Calculations on a (100) film of Ta4W (about 7 Å thick ({210} on the underlying cubic axes), with Nb for the outermost Ta) with HSE yield a N(E) within ~0.2 eV of EF of 0.701 states/eV per atom.
With r2SCAN+SOC, we obtain for a Hg substitutional on Au in Au₃Ag₃Al₂ (P-62m, hexagonal) (1 in 9) a ΔE_sub of 0.97 eV.